Computed values

| Compound | System | Theory | Remark | C_Q(⁷¹Ga) [MHz] | Quadrupolar asymmetry parameter η$_{Q}$ |
|---|---|---|---|---|---|
| amorphous InGaZnO$_{4}$ | Ga atom (with a share of the trapped electrons; neighbours O at 1.96, 2.05 and 2.11 Å; nearest metal Zn at 2.54 Å; 3.35 Å from the defect) at an O vacancy (charge 0; the missing O was bonded to 2 Ga and 1 Zn; nearest metals Ga at 1.1 Å, Zn at 2.1 Å, Ga at 2.8 Å, Ga at 3.0 Å and Ga at 3.2 Å) | LAK on r2SCAN geometries | such values missed their lab check; a learned potential made the glass | -32.2 | 0.51 |